Calculated properties

At the r²SCAN with hybrid band edges level, a-Ga₀.₅Si₀.₅O₁.₅N₀.₁₇ in contact with 4H-SiC (remark: a learned potential made the glass; this method failed a lab check: barrier for electrons) shows a conduction-edge offset (Ga₀.₅Si₀.₅O₁.₅N₀.₁₇ relative to 4H-SiC) of 0.661 eV.